Calculated properties

According to r2SCAN meta-GGA, Be22Hf6B (Fm-3m) (remark: the magnetic order is undecided) has a maximum on-site magnetic moment of 0.16 μ_B, a saturation magnetic polarisation Js of 0.08 T, a magnitude of the spin polarization at the Fermi level of 43 % and an energy of the lowest non-ferromagnetic order relative to the ferromagnetic state of 8 meV per magnetic atom.

At the optB86b-vdW level, ZnCsSb (P6_3/mmc) shows a density of 4.94 g/cm^3 and a decomposition energy ΔEd (compound minus competing phases) of -73 meV atom⁻¹.

According to r2SCAN meta-GGA, Pd2LiH (I4/mmm) has a ρ(300 K) of 4.4 micro-ohm cm.

At the DFT (PBEsol) level, Cd2Th3C (P4_132) shows a volume per atom of 23.3 Å^3/atom.

According to r2SCAN meta-GGA, RhNaKH5 (Ama2) has a volume per atom of 14.0 Å^3/atom.

At the r²SCAN+rVV10 level, Mo3KHTe3 (P6_3/m) shows a volume per atom of 23.1 Å^3/atom.

According to r2SCAN meta-GGA, Au3Rb4 (I-43d) has a transparency bandwidth above the lowest plasmon energy of 0.00 eV, a hyperbolic bandwidth of 0.00 eV, a metric chroma (C*) of 21, a L* of 29, an a* of 4 and a yellowness (b*) of -20.

According to r²SCAN+rVV10, HgCd (P6/mmm) has a formation energy of 0.04 eV atom⁻¹. As measured, HgCd (β) has a formation enthalpy of -8.7 kJ/mol (298 K, from liquid Hg).

At the r2SCAN meta-GGA level, KTiO4B (P3) shows a maximum longitudinal piezoelectric constant e33 of 3.60 C m⁻², a maximum longitudinal piezoelectric strain coefficient of 45.0 pC/N, a piezoelectric voltage coefficient g33 along the direction of its maximum of 157.5 mV m/N, a largest shear piezoelectric strain constant of 42.8 pC/N, a hydrostatic piezoelectric strain constant of 31.0 pC/N and a largest squared coupling factor of the longitudinal thickness mode of 53.2 %.

According to r²SCAN+rVV10, ordered InSe0.5S0.5 (C2/c) has a hole effective mass in the heaviest direction of 2.00 m_0, an energy separation to the next band at the valence band maximum of 0.24 eV, a minimum interband spacing to the next-higher band over near-edge electron states of 0.47 eV, a minimum VB1–VB2 splitting over states near the VBM of 0.05 eV, an average effective mass of the heavier carrier of 0.41 m_0 and an e–h directional contrast of 58.1.

According to r2SCAN meta-GGA, K2NbO3(OH) (Cc) has a largest squared coupling factor of the longitudinal thickness mode of 43.5 %, a maximum longitudinal piezoelectric strain coefficient of 58.8 pC/N, a maximum longitudinal piezoelectric constant e33 of 5.40 C m⁻², a maximum e31,f of 3.52 C m⁻², a piezoelectric voltage coefficient g33 along the direction of its maximum of 90.6 mV m/N and a maximum energy harvesting figure of merit e31,f²/ε of 21.3 GPa.

According to r2SCAN meta-GGA, SnNa4O3 (Cc) has a formation energy of -1.54 eV atom⁻¹.

At the r2SCAN meta-GGA level, Au4TlPbSb2 (Pm) shows a volume per atom of 26.0 Å^3/atom.

According to r2SCAN meta-GGA, Ta2TiC2 (P-3m1) has a formation energy of -0.73 eV atom⁻¹.

According to r2SCAN meta-GGA, CsRbCoH5 (Ama2) has a net spin moment of 0.00 μB per atom.

At the r2SCAN meta-GGA level, Nb5B3C (Cmcm) shows a formation energy of -0.69 eV atom⁻¹.